First-principles data

When a neutral Pd vacancy in Mg-Y-Pd compound Mg$_3$YPd$_4$ (P4/mmm, tetragonal) (supercell size: 32 atoms, reference: pure elements) is calculated with SCAN (remark: doubtful: it includes the strain energy of another functional's geometry), the defect formation enthalpy ΔH$_f$ is 1.5 eV. We ran LDA on a neutral native Zn interstitial in ordered Cd$_{0.625}$Zn$_{0.375}$Se (Cm, monoclinic) (supercell size: 32 atoms, reference: pure elements) (remark: doubtful: it includes the strain energy of another functional's geometry) and found that its defect formation enthalpy ΔH$_f$ is 1.5 eV. We ran HSE06 on a neutral Sr antisite on the Mn site in F$_2$MnS$_2$Sr$_2$ (P-4m2, tetragonal) (supercell size: 28 atoms, reference: pure elements) (remark: doubtful: it includes the strain energy of another functional's geometry) and found that its defect formation enthalpy ΔH$_f$ is 0.0 eV. When neutral H at an interstitial site in Na$_2$SrPbCl$_6$ (sodium strontium lead chloride) (R3, rhombohedral) (supercell size: 40 atoms, reference: pure elements) is calculated with vdW-DF2 (remark: doubtful: it includes the strain energy of another functional's geometry), the defect formation enthalpy ΔH$_f$ is 3.1 eV. When a neutral Nb antisite on the Ti site in Ti-Nb-Mo compound TiNbMo$_2$ (F-43m, cubic) (supercell size: 32 atoms, reference: pure elements) is calculated with HSE06 (remark: doubtful: it includes the strain energy of another functional's geometry), the defect formation enthalpy ΔH$_f$ is -0.3 eV. We ran HSE06 on a neutral native Ti interstitial in Rb$_2$LiTiCl$_6$ (rubidium lithium titanium chloride) (P-3m1, trigonal) (supercell size: 30 atoms, reference: pure elements) (remark: doubtful: it includes the strain energy of another functional's geometry) and found that its defect formation enthalpy ΔH$_f$ is 1.4 eV. When a neutral Al-on-Sc antisite in YSc2Al (P4/mmm) (32-atom cell, from the pure elements) is calculated with r2SCAN, the defect formation enthalpy ΔH$_f$ is -0.5 eV. When a neutral Se antisite on the S site (site 3 of 4) in S$_4$Se$_4$VW$_3$ (P3m1, trigonal) (supercell size: 36 atoms, reference: pure elements) is calculated with MACE-MPA-0 (machine-learned potential) (remark: doubtful: it includes the strain energy of another functional's geometry), the defect formation enthalpy ΔH$_f$ is 0.5 eV.